{"compound": "Ba4Sr5Au2", "space_group": "P2/m, monoclinic", "method": "r2SCAN+rVV10", "mean Ba Bader volume [Å3]": 44.0, "mean Sr Bader volume [Å3]": 60.6, "mean Au Bader volume [Å3]": 52.5}
{"compound": "Sr2P", "space_group": "Cmce, orthorhombic", "method": "r2SCAN+rVV10", "mean Sr Bader volume [Å3]": 39.5, "mean P Bader volume [Å3]": 48.4}
{"compound": "YZr2Cu4Si4", "space_group": "Immm, orthorhombic", "method": "DFT-r2SCAN", "mean Y Bader volume [Å3]": 14.7, "mean Zr Bader volume [Å3]": 14.0, "mean Cu Bader volume [Å3]": 13.7, "mean Si Bader volume [Å3]": 18.2}
{"compound": "LaAgO3", "space_group": "R-3c", "method": "DFT-r2SCAN", "mean Ag Bader volume [Å3]": 11.9, "mean La Bader volume [Å3]": 18.5, "mean O Bader volume [Å3]": 12.3}
{"compound": "Zr8Sn", "space_group": "I4/mmm, tetragonal", "method": "DFT-r2SCAN", "mean Zr Bader volume [Å3]": 21.9, "mean Sn Bader volume [Å3]": 30.4}
{"compound": "ZrCoAu", "space_group": "Cmcm, orthorhombic", "method": "DFT-r2SCAN", "mean Zr Bader volume [Å3]": 13.6, "mean Co Bader volume [Å3]": 15.6, "mean Au Bader volume [Å3]": 21.2}
{"compound": "Ta3O8", "space_group": "Pmma, orthorhombic", "method": "DFT-r2SCAN", "mean Ta Bader volume [Å3]": 9.1, "mean O Bader volume [Å3]": 14.8}
{"compound": "AgAu", "space_group": "Pmma", "method": "DFT-r2SCAN", "mean Ag Bader volume [Å3]": 15.8, "mean Au Bader volume [Å3]": 19.1}